Simulation summary

crystal & symmetry & functional & result \\
\hline
Ca4SnTe5 & #166 & HSE & calculated E_gap 1.85 eV \\
LiBaN & #131 & r2SCAN+rVV10 & modulus of rigidity (G) 18 GPa; E 47 GPa \\